Q: What does rev-vdW-DF2 give for a 5-layer stack of BN in Ab Bc Cb Ac Cb stacking (anion positions in capital letters, lowest atomic plane first) (remark: not checked against measurements)?
A: The Δz between the facing atomic planes of layers 1 and 2 (bottom layer = 1) is 3.273 Å, the Δz between the facing atomic planes of layers 2 and 3 (bottom layer = 1) is 3.279 Å, the Δz between the facing atomic planes of layers 3 and 4 (bottom layer = 1) is 3.259 Å and the Δz between the facing atomic planes of layers 4 and 5 (bottom layer = 1) is 3.269 Å.

Task: estimate the LDA result for a 5-layer stack of WS2 in AbA CaC BcB CaC AbA stacking (anion positions in capital letters, lowest atomic plane first) (remark: not checked against measurements).
Answer: Δz between the facing atomic planes of layers 1 and 2 (bottom layer = 1) 2.937 Å, Δz between the facing atomic planes of layers 2 and 3 (bottom layer = 1) 2.944 Å, Δz between the facing atomic planes of layers 3 and 4 (bottom layer = 1) 2.944 Å and Δz between the facing atomic planes of layers 4 and 5 (bottom layer = 1) 2.937 Å

Task: estimate the LDA result for 4-layer MoS2 with AbA CaC AcA CbC stacking (anion positions in capital letters, lowest atomic plane first) (remark: not checked against measurements).
Answer: Δz between the facing atomic planes of layers 1 and 2 (bottom layer = 1) 2.895 Å, Δz between the facing atomic planes of layers 2 and 3 (bottom layer = 1) 2.931 Å and Δz between the facing atomic planes of layers 3 and 4 (bottom layer = 1) 2.895 Å

Task: estimate the r²SCAN+rVV10 result for 5L-WSe2 in the AbA/CaC/AcA/CaC/AbA stacking configuration (anion positions in capital letters, lowest atomic plane first).
Answer: Δz between the facing atomic planes of layers 1 and 2 (bottom layer = 1) 3.279 Å, Δz between the facing atomic planes of layers 2 and 3 (bottom layer = 1) 3.258 Å, Δz between the facing atomic planes of layers 3 and 4 (bottom layer = 1) 3.258 Å and Δz between the facing atomic planes of layers 4 and 5 (bottom layer = 1) 3.279 Å

Q: What does r²SCAN+rVV10 give for an AbA-BaB-AbA heterostack of bilayer MoS2 beneath monolayer WS2 (registry given bottom first, anions in caps, strained to a shared lattice constant a) (remark: not checked against measurements)?
A: The Δz between the facing atomic planes of layers 1 and 2 (bottom layer = 1) is 3.118 Å and the Δz between the facing atomic planes of layers 2 and 3 (bottom layer = 1) is 3.126 Å.